Calculated properties

Q: What does harmonic transition-state theory on r2SCAN+rVV10//rev-vdW-DF2 give for NH3(ads) → NH2(ads) + H(ads) on Ru(0001) at a NH precoverage of 5.9 nm⁻² (supercell area of 1.02 nm²) (remark: the same calculation in rev-vdW-DF2 missed its lab check on clean surfaces' barriers; the layer rearranges into a lower form than its reference)?
A: The log10 kb (s⁻¹ per site, unit coverages) at 300 °C is 2.1.

Task: estimate the harmonic transition-state theory on optB88-vdW//rev-vdW-DF2 result for the surface reaction MoOI2_ads → MoI2_ads + O_ads on single-crystal Mo(111) (remark: the same calculation in rev-vdW-DF2 missed its lab check on barriers).
Answer: log10 kb (s⁻¹ per site, unit coverages) at 300 °C 7.8

Task: estimate the harmonic transition-state theory on r2SCAN+rVV10//rev-vdW-DF2 result for the surface reaction CH3OH(ads) + F(ads) → CH3O(ads) + HF(ads) on Rh(111) (remark: the same calculation in rev-vdW-DF2 missed its lab check on barriers; the slab's lower magnetic state isn't used).
Answer: log10 kb (s⁻¹ per site, unit coverages) at 300 °C 11.9

Task: estimate the harmonic transition-state theory on optB88-vdW//rev-vdW-DF2 result for Nb(CH3)2* → Nb(CH3)* + CH3* on Si-terminated NbSi2(10-12) (remark: the same calculation in rev-vdW-DF2 missed its lab check on barriers).
Answer: log10 kb (s⁻¹ per site, unit coverages) at 300 °C 7.5

Q: What does harmonic transition-state theory on RPBE//rev-vdW-DF2 give for SiHCl3_ad → SiCl3_ad + H_ad on PtSi (011) (Si-terminated, axes b < a < c)?
A: The log10 kb (s⁻¹ per site, unit coverages) at 300 °C is -0.8 and the common logarithm of the reaction probability per molecule striking the surface from the gas at 300 °C is -8.7.

Q: What does harmonic transition-state theory on RPBE//rev-vdW-DF2 give for the reaction Ni(CH2CHCH2)(Cp)* + O* → Ni(cyclo[CCHCHCHCH])(CH2CHCH2)* + OH* on Ni(111)?
A: The log10 kb (s⁻¹ per site, unit coverages) at 300 °C is -2.8.

Task: estimate the harmonic transition-state theory on RPBE//rev-vdW-DF2 result for the reaction cyclo[CH2CH2CH2CH2CH2CH2]* → cyclo[CH2CH2CH2CH2CH2CH]* + H* on Co(0001).
Answer: log10 kb (s⁻¹ per site, unit coverages) at 300 °C 9.6 and common logarithm of the reaction probability per molecule striking the surface from the gas at 300 °C -15.7

Task: estimate the harmonic transition-state theory on RPBE//rev-vdW-DF2 result for the reaction Al(CH3CH(CH2)CH3)2(iPr-amd)* → Al(CH3CH(CH2)CH3)(iPr-amd)* + CH3CH(CH2)CH3* on Al-terminated θ-CuAl2(001) (iPr-amd: N,N'-diisopropylacetamidinate).
Answer: log10 kb (s⁻¹ per site, unit coverages) at 300 °C 4.3 and common logarithm of the reaction probability per molecule striking the surface from the gas at 300 °C -22.6

Q: What does harmonic transition-state theory on optB88-vdW//rev-vdW-DF2 give for the reaction RhF6* + AlI3* → RhF5* + AlFI3* on Al/Rh-terminated RhAl(110) (remark: the same calculation in rev-vdW-DF2 missed its lab check on barriers; an adsorbate has partly split; no saddle, as the path falls straight to the products; further bonds break past the saddle)?
A: The log10 kb (s⁻¹ per site, unit coverages) at 300 °C is -27.0.

Task: estimate the harmonic transition-state theory on RPBE//rev-vdW-DF2 result for the dissociation of SiHI3* into SiHI2* and I* on Si-terminated hexagonal MoSi2(10-11) (remark: the surface itself rearranges; an adsorbate has partly split; the saddle is mainly another motion than the bond's breaking; further bonds break past the saddle).
Answer: log10 kb (s⁻¹ per site, unit coverages) at 300 °C 2.3

Q: What does harmonic transition-state theory on r2SCAN+rVV10//rev-vdW-DF2 give for the surface reaction AlH(CH3)2F* + TiF3* → Al(CH3)2F* + TiHF3* on the Al-terminated γ-TiAl(110) surface (remark: the same calculation in rev-vdW-DF2 missed its lab check on barriers; the slab's lower magnetic state isn't used)?
A: The log10 kb (s⁻¹ per site, unit coverages) at 300 °C is 7.4.

Task: estimate the harmonic transition-state theory on RPBE//rev-vdW-DF2 result for dissociation of adsorbed Al(CH3O)I into Al(CH3O)* and I* on Al-terminated Al3Ta(110) (remark: the surface itself rearranges; a lower minimum than the products' lies just after the saddle).
Answer: log10 kb (s⁻¹ per site, unit coverages) at 300 °C 10.5

Task: estimate the harmonic transition-state theory on rev-vdW-DF2 result for the reaction Ti(CH3)Cl3* + H* → Ti(CH3)Cl2* + HCl* on Si-terminated C54-TiSi2(111) (remark: this method missed its lab check on barriers; a pose that displaces a surface atom is lower).
Answer: log10 kb (s⁻¹ per site, unit coverages) at 300 °C 10.0

Task: estimate the harmonic transition-state theory on RPBE//rev-vdW-DF2 result for the reaction Mo(NH2)(HF)F4* → Mo(NH2)F4* + HF* on Mo/N-terminated β-Mo2N(001) (remark: the program warned about an electronic state; no saddle, as the path falls straight to the products; a reactant or product has no intact minimum; further bonds break past the saddle).
Answer: log10 kb (s⁻¹ per site, unit coverages) at 300 °C -6.0

Task: estimate the harmonic transition-state theory on optB88-vdW//rev-vdW-DF2 result for the reaction Ta(CH3)2Cl* → Ta(CH3)Cl* + CH3* on Si-terminated TaSi2(10-12) (remark: the same calculation in rev-vdW-DF2 missed its lab check on barriers).
Answer: log10 kb (s⁻¹ per site, unit coverages) at 300 °C 3.1

Q: What does harmonic transition-state theory on RPBE//rev-vdW-DF2 give for the reaction RuH(PF3)4* → RuH(PF3)3* + PF3* on Al-terminated RuAl(100) (remark: an adsorbate has partly split)?
A: The log10 kb (s⁻¹ per site, unit coverages) at 300 °C is -14.4.

Task: estimate the harmonic transition-state theory on rev-vdW-DF2 result for the loss of one I atom from adsorbed AlFI2 to the Al/Ni-terminated NiAl(110) surface, leaving AlFI* and I* (remark: this method missed its lab check on barriers).
Answer: log10 kb (s⁻¹ per site, unit coverages) at 300 °C 10.4 and common logarithm of the reaction probability per molecule striking the surface from the gas at 300 °C 0.0

Q: What does harmonic transition-state theory on RPBE//rev-vdW-DF2 give for the surface reaction NH3(ads) + O(ads) → NH2(ads) + OH(ads) on Cu(111)?
A: The log10 kb (s⁻¹ per site, unit coverages) at 300 °C is 10.4.

Task: estimate the harmonic transition-state theory on r2SCAN+rVV10//rev-vdW-DF2 result for the Al(CH3)2 + TiI4 → Al(CH3)2I + TiI3 reaction with all species adsorbed on Al-terminated Al3Ti(110) (remark: the same calculation in rev-vdW-DF2 missed its lab check on barriers; an adsorbate has partly split; may include the slab's own magnetism; the saddle is only one stage's, and another may be higher; DFT didn't follow the whole path; further bonds break past the saddle).
Answer: log10 kb (s⁻¹ per site, unit coverages) at 300 °C 10.6

Task: estimate the harmonic transition-state theory on RPBE//rev-vdW-DF2 result for the reaction Si2H6* + I* → SiH3SiH2* + HI* on Si-terminated ZrSi2(021) (axes c < a < b) (remark: the path may rise further; only an estimate, as no saddle converged).
Answer: log10 kb (s⁻¹ per site, unit coverages) at 300 °C 9.2

Q: What does harmonic transition-state theory on rev-vdW-DF2 give for the splitting of adsorbed C2 into 2 adsorbed carbon atoms on the (110) face of CoAl terminated by aluminum and cobalt (remark: this method missed its lab check on barriers; the saddle has no imaginary mode on a rigid slab; the surface itself rearranges)?
A: The log10 kb (s⁻¹ per site, unit coverages) at 300 °C is 1.4.

Task: estimate the harmonic transition-state theory on RPBE//rev-vdW-DF2 result for H–I bond scission of HI* to H* + I* over the Hf/N termination of HfN(100) (remark: the program warned about an electronic state; probably too high; no saddle, as the path falls straight to the products; a reactant or product has no intact minimum).
Answer: log10 kb (s⁻¹ per site, unit coverages) at 300 °C -8.2

Q: What does harmonic transition-state theory on rev-vdW-DF2 give for the reaction WO2F* → WOF* + O* on Si-terminated tetragonal WSi2(112) (remark: this method missed its lab check on barriers; the surface itself rearranges; the saddle has no imaginary mode on a rigid slab; the barrier may be too low, as DFT didn't follow the whole path)?
A: The log10 kb (s⁻¹ per site, unit coverages) at 300 °C is 3.5.

Q: What does harmonic transition-state theory on r2SCAN+rVV10//rev-vdW-DF2 give for the reaction SiCl2I2* → SiClI2* + Cl* on Si-terminated TiSi(210) (axes b < c < a) (remark: the same calculation in rev-vdW-DF2 missed its lab check on barriers; it probably has a faster way to split; no saddle was found on the path)?
A: The log10 kb (s⁻¹ per site, unit coverages) at 300 °C is 3.6 and the common logarithm of the reaction probability per molecule striking the surface from the gas at 300 °C is 0.0.

Task: estimate the harmonic transition-state theory on r2SCAN+rVV10//rev-vdW-DF2 result for the surface reaction Co(CH2CHCH2)(CO)3* + H* ⟶ Co(CO)3* + CH3CHCH2* on the Co/Si-terminated CoSi(100) slab (remark: the same calculation in rev-vdW-DF2 missed its lab check on barriers; the saddle is only one stage's, and another may be higher; DFT didn't follow the whole path; the slab's lower magnetic state isn't used).
Answer: log10 kb (s⁻¹ per site, unit coverages) at 300 °C -10.5

Task: estimate the harmonic transition-state theory on RPBE//rev-vdW-DF2 result for SiH(CH3)3* → SiH(CH3)2* + CH3* on W(110) (remark: the path may rise further; it probably has a faster way to split; only an estimate, as no saddle converged; a reactant or product has no intact minimum).
Answer: log10 kb (s⁻¹ per site, unit coverages) at 300 °C 5.2

Q: What does harmonic transition-state theory on optB88-vdW//rev-vdW-DF2 give for chlorine-assisted abstraction H2O* + Cl* → HCl* + OH* on Ni-terminated δ-Ni2Si(100) (axes b < a < c) (remark: the same calculation in rev-vdW-DF2 missed its lab check on barriers)?
A: The log10 kb (s⁻¹ per site, unit coverages) at 300 °C is 13.0.